r2SCAN+rVV10 run on R3m NiS(11-20) on Pnnm CrB4(101) finished: interfacial work of separation = 1.93 J/m^2, shortest interatomic distance across the interface = 1.87 Å, work function difference (NiS minus CrB4) = 0.17 eV
HSE06 + SOC run on Al0.0625Ga0.9375As0.0625Sb0.9375/AlSb heterojunction grown on GaSb(001) finished: conduction band offset ΔEc (positive if lower in Al0.0625Ga0.9375As0.0625Sb0.9375) = 0.497 eV, valence band offset ΔEv (positive if lower in AlSb) = 0.397 eV, calculated Eg(Al0.0625Ga0.9375As0.0625Sb0.9375) = 0.563 eV, calculated Eg(AlSb) = 1.456 eV
HSE06 run on I-42d CuInS2(110) on F-43m BeTe(110) (remark: this method missed its lab check) finished: conduction band offset ΔEc (positive if lower in BeTe) = -1.71 eV
r2SCAN run on NbCr2 contact to Ge(100) finished: energy per unit interface area = 0.69 J/m^2